DFT results

Compound & Symmetry & System & Functional & Ionization energy [eV] \\
\hline
tetragonal Cu$_{2}$MgSiSe$_{4}$ & No. 121 & (105) surface, Se-terminated, with Cu, Si, Se and Se beneath, from the bulk band edges & DFT-r2SCAN & 5.10 \\
Cu4CdZnSn2S8 & P-42m & (110) surface, ending in CdZnSn2S4 over Cu4S4, from the bulk band edges & DFT-HSE06 & 5.66 \\
orthorhombic Ba$_{4}$P$_{2}$O & No. 64 & (110) surface, terminated by a half-occupied layer of O, with P beneath, from the bulk band edges & r²SCAN+rVV10 & 3.07 \\
cubic Zn$_{2}$Ti$_{3}$O$_{8}$ & - & (100) surface, Zn-terminated, with TiO$_{4}$ beneath, from the bulk band edges & DFT-r2SCAN & 7.24 \\
6H-perovskite Ba$_{3}$YRu$_{2}$O$_{9}$ & - & (10$\bar{1}$0) surface, terminated by a half-occupied layer of Ba$_{2}$Y$_{2}$, with O beneath, from the bulk band edges & DFT-r2SCAN & 2.30 \\
monoclinic HfSe$_{2}$S & No. 11 & (100) surface, Se-terminated, with Hf beneath, from the bulk band edges & r²SCAN+rVV10 & 5.42 \\
trigonal BaAg$_{2}$MgV$_{2}$O$_{8}$ & No. 147 & (11$\bar{2}$0) surface, terminated by a half-occupied layer of O, with a half-occupied layer of O and O beneath, from the bulk band edges & DFT-r2SCAN & 6.41 \\
tetragonal ZnInGaSe$_{4}$ & No. 82 & (100) surface, terminated by 2 Se, with ZnInGa beneath, from the bulk band edges & r²SCAN+rVV10 & 6.57 \\
monoclinic Sc$_{2}$GeO$_{5}$ & No. 15 & (100) surface, O-terminated, with ScO, GeO, ScO, O, O, ScO, GeO, ScO, O, O and ScO beneath, from the bulk band edges & DFT-r2SCAN & 6.90 \\
Ag3Sn2Ge3P6 & I-43m & (211) surface, ending in Ag over Ge2P2, from the bulk band edges & DFT-HSE06 & 4.38 \\
Nb2O3 & R-3 & (21-34) surface, ending in Nb2O3 over Nb2O3, from the bulk band edges & DFT-HSE06 & 3.23 \\
orthorhombic Zn$_{2}$TiO$_{4}$ & No. 74 & (110) surface, terminated by a half-occupied layer of Zn, with ZnTiO$_{4}$ beneath, from the bulk band edges & DFT-HSE06 & 6.74 \\
rhombohedral BaNi$_{2}$(PO$_{4}$)$_{2}$ & No. 148 & (01$\bar{1}$5) surface, O-terminated, with O beneath, from the bulk band edges & r²SCAN+U & 7.76 \\
orthorhombic AgHg$_{2}$BS$_{4}$ & No. 31 & (100) surface, S-terminated, with Hg beneath, from the bulk band edges & DFT-HSE06 & 6.33 \\
orthorhombic NaAg$_{3}$O$_{2}$ & No. 72 & (011) surface, terminated by a half-occupied layer of Na, with O beneath, from the bulk band edges & DFT-r2SCAN & 4.00 \\
monoclinic MgMnGe$_{2}$O$_{6}$ & No. 15 & (110) surface, O-terminated, with Mn beneath, from the bulk band edges & r²SCAN+U & 5.92 \\